Simulation summary

Compound  Case  Method  Remark  Result
Ru(0001) with one hcp-bound O atom per four top-layer Ru atoms (2×2 periodicity)  C atom (bonded to O and Co, and to 3 Ru of the surface; one of 3 alike) of intact adsorbed Co(CO)3(NO), adsorbed at a surface density of 0.99 × 10¹⁴ per cm²  RPBE ΔSCF on r2SCAN+rVV10 geometries  not checked against measurements  C 1s CLS with the bare substrate's work function added, vs. gaseous Co(CO)3(NO) (C site bonded to O and Co) -3.09 eV
(0001)-oriented α-Al2O3 with its surface hydroxylated to 15.3 bridging OH per nm²  C atom (bonded to 2 H, O and C; C-O 1.41 Å, C-C 1.52 Å; one of 3 alike) of intact adsorbed Ti(OEt)4, adsorbed at a surface density of 0.73 × 10¹⁴ per cm²  HSE06 ΔSCF on r2SCAN+rVV10 geometries  not checked against measurements  core-level C 1s binding-energy shift (relative to C bonded to 2 H, O and C in gaseous Ti(OEt)4) -0.77 eV
clean Mo(110) surface  C atom (bonded to H and 2 C, and to 2 Mo of the surface; one of 2 alike) of intact adsorbed RuCp2, adsorbed at a surface density of 0.89 × 10¹⁴ per cm²  r2SCAN ΔSCF on r2SCAN+rVV10 geometries  not checked against measurements; partly dissociated, with a bond stretched by over 18%  C 1s core-level shift relative to C bonded to H, 2 C and Ru in gas-phase RuCp2 (adsorbate-free surface's work function added) -1.34 eV; initial-state part of the C 1s shift (relative to C bonded to H, 2 C and Ru in gaseous RuCp2, after adding the adsorbate-free surface's work function) 1.33 eV; final-state (screening) part of the C 1s shift (relative to C bonded to H, 2 C and Ru in gaseous RuCp2, after adding the adsorbate-free surface's work function) -2.67 eV
clean (110)-oriented NiAl surface  C atom (bonded to 3 H and N; one of 8 alike) of intact adsorbed Hf(NMe2)4, adsorbed at a surface density of 1.08 × 10¹⁴ per cm²  PBEsol ΔSCF on r2SCAN+rVV10 geometries  not checked against measurements  core-level C 1s binding-energy shift (relative to C bonded to 3 H and N in gaseous Hf(NMe2)4, a mean over 8 such atoms, after adding the adsorbate-free surface's work function) -0.77 eV